First-principles data

At the DFT-r2SCAN level, NiW3Nb2 in #5 (at 8 GPa) shows a cell volume per atom of 16 Å3/atom.